Task: estimate the r2SCAN meta-GGA result for SrLaMg₂Rh intermetallic (P4/mmm).
Answer: average QTAIM atomic volume of Sr 27.2 Å^3, average QTAIM atomic volume of La 30.2 Å^3, average QTAIM atomic volume of Mg 18.4 Å^3 and average QTAIM atomic volume of Rh 55.7 Å^3

Task: estimate the r2SCAN+rVV10 result for TlRhF₆ (thallium rhodium fluoride) (C2/m).
Answer: average QTAIM atomic volume of Tl 15.3 Å^3, average QTAIM atomic volume of Rh 11.8 Å^3 and average QTAIM atomic volume of F 13.2 Å^3

Q: What does r2SCAN meta-GGA give for PdAu₃Bi₄ intermetallic (Pmm2)?
A: The average QTAIM atomic volume of Pd is 19.8 Å^3, the average QTAIM atomic volume of Au is 23.2 Å^3 and the average QTAIM atomic volume of Bi is 24.9 Å^3.

Task: estimate the r2SCAN+rVV10 result for Rb₂ScInBr₆ (rubidium scandium indium bromide) (R3̄).
Answer: average QTAIM atomic volume of Rb 31.0 Å^3, average QTAIM atomic volume of Sc 10.4 Å^3, average QTAIM atomic volume of In 30.0 Å^3 and average QTAIM atomic volume of Br 41.2 Å^3

Task: estimate the r2SCAN meta-GGA result for CaTiN2 (Pna21).
Answer: average QTAIM atomic volume of Ca 13.1 Å^3, average QTAIM atomic volume of Ti 8.8 Å^3 and average QTAIM atomic volume of N 18.4 Å^3

Q: What does r2SCAN meta-GGA give for LuSn2 (Cmcm)?
A: The average QTAIM atomic volume of Lu is 16.6 Å^3 and the average QTAIM atomic volume of Sn is 29.2 Å^3.

Task: estimate the r2SCAN+U result for MnZn₂SbO₆ (P1).
Answer: average QTAIM atomic volume of Zn 9.3 Å^3, average QTAIM atomic volume of Mn 8.1 Å^3, average QTAIM atomic volume of Sb 8.9 Å^3 and average QTAIM atomic volume of O 11.9 Å^3

Task: estimate the r2SCAN+U result for CuSr₂AtO₆ (I4/m).
Answer: average QTAIM atomic volume of Sr 16.6 Å^3, average QTAIM atomic volume of Cu 8.6 Å^3, average QTAIM atomic volume of At 12.4 Å^3 and average QTAIM atomic volume of O 13.4 Å^3

Q: What does r2SCAN meta-GGA give for Ag₂Au₃In intermetallic (Pmmn)?
A: The average QTAIM atomic volume of Ag is 16.8 Å^3, the average QTAIM atomic volume of Au is 19.4 Å^3 and the average QTAIM atomic volume of In is 16.5 Å^3.

Task: estimate the r2SCAN+rVV10 result for SrIr intermetallic (P6₃/mmc).
Answer: average QTAIM atomic volume of Sr 36.4 Å^3 and average QTAIM atomic volume of Ir 29.5 Å^3

Q: What does r2SCAN meta-GGA give for La₂PtGa₇ intermetallic (P4mm)?
A: The average QTAIM atomic volume of La is 22.8 Å^3, the average QTAIM atomic volume of Pt is 25.3 Å^3 and the average QTAIM atomic volume of Ga is 18.7 Å^3.

Task: estimate the r2SCAN meta-GGA result for CaPtGe₂ (calcium platinum germanide) (Immm).
Answer: average QTAIM atomic volume of Ca 13.5 Å^3, average QTAIM atomic volume of Pt 24.8 Å^3 and average QTAIM atomic volume of Ge 20.2 Å^3

Q: What does r2SCAN meta-GGA give for FeNi9Pt2 (P4/mmm)?
A: The average QTAIM atomic volume of Fe is 10.2 Å^3, the average QTAIM atomic volume of Ni is 10.6 Å^3 and the average QTAIM atomic volume of Pt is 16.6 Å^3.

Q: What does r2SCAN+rVV10 give for ordered MgBr₀.₅Cl₁.₅ (R3̄m)?
A: The average QTAIM atomic volume of Mg is 5.5 Å^3, the average QTAIM atomic volume of Br is 35.9 Å^3 and the average QTAIM atomic volume of Cl is 30.9 Å^3.

Task: estimate the r2SCAN meta-GGA result for Ca₂Au₃ZnAl₄ intermetallic (P4̄m2).
Answer: average QTAIM atomic volume of Ca 14.3 Å^3, average QTAIM atomic volume of Au 35.8 Å^3, average QTAIM atomic volume of Zn 21.2 Å^3 and average QTAIM atomic volume of Al 10.4 Å^3

Q: What does r2SCAN+U+rVV10 give for TiH₂P₂O₆ (P3̄)?
A: The average QTAIM atomic volume of Ti is 6.7 Å^3, the average QTAIM atomic volume of H is 8.5 Å^3, the average QTAIM atomic volume of P is 3.6 Å^3 and the average QTAIM atomic volume of O is 15.7 Å^3.

Q: What does r2SCAN+rVV10 give for Ba₄Ga₂O (barium gallium oxide) (P2₁/m)?
A: The average QTAIM atomic volume of Ba is 34.9 Å^3, the average QTAIM atomic volume of Ga is 47.1 Å^3 and the average QTAIM atomic volume of O is 17.8 Å^3.

Q: What does r2SCAN meta-GGA give for B19 PtTi?
A: The average QTAIM atomic volume of Ti is 9.6 Å^3 and the average QTAIM atomic volume of Pt is 21.3 Å^3.

Task: estimate the r2SCAN meta-GGA result for GdNiAl intermetallic (P6̄2m).
Answer: average QTAIM atomic volume of Gd 17.8 Å^3, average QTAIM atomic volume of Ni 22.6 Å^3 and average QTAIM atomic volume of Al 14.5 Å^3

Task: estimate the r2SCAN meta-GGA result for ordered BaPt₃As₀.₅P₀.₅ (R3̄m).
Answer: average QTAIM atomic volume of Ba 24.6 Å^3, average QTAIM atomic volume of Pt 21.8 Å^3, average QTAIM atomic volume of As 16.7 Å^3 and average QTAIM atomic volume of P 12.8 Å^3

Q: What does r2SCAN meta-GGA give for La₂O₄ (Immm)?
A: The average QTAIM atomic volume of La is 18.9 Å^3 and the average QTAIM atomic volume of O is 15.3 Å^3.

Q: What does r2SCAN meta-GGA give for TbRhZn intermetallic (Pnma)?
A: The average QTAIM atomic volume of Tb is 16.8 Å^3, the average QTAIM atomic volume of Rh is 23.4 Å^3 and the average QTAIM atomic volume of Zn is 15.7 Å^3.

Q: What does r2SCAN meta-GGA give for Zr3Ti2Ge3 (P63/mcm)?
A: The average QTAIM atomic volume of Zr is 17.1 Å^3, the average QTAIM atomic volume of Ti is 11.7 Å^3 and the average QTAIM atomic volume of Ge is 23.5 Å^3.

Q: What does r2SCAN meta-GGA give for Mg₂Ni₆B (magnesium nickel boride) (Fm3̄m)?
A: The average QTAIM atomic volume of Mg is 5.0 Å^3, the average QTAIM atomic volume of Ni is 13.9 Å^3 and the average QTAIM atomic volume of B is 7.4 Å^3.